Simulation summary

When NiAl (CsCl-type) Σ9[1-10](221) STGB with S on Al sites (1.35 solute atoms per nm²) is calculated with r2SCAN (remark: not checked against measurements; a lower structure may exist), the segregation energy from the same sort of site in bulk NiAl (negative if bound) at the most stable site is -1.67 eV.